Computed values

PBEsol gives Na₂Cd₃Te₄ [P4̄3m] (at 1 GPa) a lattice constant a of 6.638 Å, a volumetric mass density of 5.074 g/cm3, a mean nearest-neighbor separation of 2.871 Å, a shortest center-to-vertex distance in the Na coordination polyhedron of 2.868 Å, a distance from sodium to the furthest atom in its first coordination sphere of 2.881 Å and a ΔV/V of -3.094 %.

PBEsol predicts that SiGe [P3m1] has a lattice constant a of 3.914 Å, a cell length c of 19.39 Å, a volumetric mass density of 3.901 g/cm3, a mean nearest-neighbor separation of 2.393 Å, a shortest center-to-vertex distance in the Si coordination polyhedron of 2.368 Å and a distance from silicon to the furthest atom in its first coordination sphere of 2.417 Å.

PBEsol predicts that Ru3Ir [Imm2] has a lattice constant a of 2.699 Å, a b-axis lattice constant of 8.540 Å, a cell length c of 4.678 Å, a volumetric mass density of 15.26 g/cm3, a mean nearest-neighbor separation of 2.639 Å and a shortest center-to-vertex distance in the Ru coordination polyhedron of 2.639 Å.

PBE gives Ta7Fe6B8 [P6/m] a lattice constant a of 9.056 Å and a cell length c of 3.189 Å.